First-principles data

L12 NbRu3, lead replacing niobium (PbNb), 1 out of 8
functional: hybrid DFT (HSE06)
electronic density of states near the Fermi level (within about 0.4 eV): 0.853 states/eV per atom

Cs2O8IBr [I-4m2]
functional: mBEEF
computed energy band gap: 3.43 eV